First-principles data

Crystal & Symmetry & System & Method & Result \\
\hline
monoclinic Al$_{3}$Sc$_{3}$P$_{2}$O$_{6}$ & C2/m & - & MACE-MPA-0 (machine-learned potential) & shear modulus (Hill average) 34.48 GPa; Young's modulus (Hill average) 93.35 GPa; highest zone-centre vibration of the computed cell 602.8 cm⁻¹; Poisson's ratio (Hill average) 0.354; longitudinal speed of sound in a polycrystal 6.659 km/s; transverse speed of sound in a polycrystal 3.168 km/s \\
hexagonal-diamond Ge & P63/mmc & -3% uniaxial strain along [1-100] & DFT (r2SCAN) & energy relative to the unstrained cell 10.31 meV/atom; uniaxial stress, positive in tension -4.495 GPa \\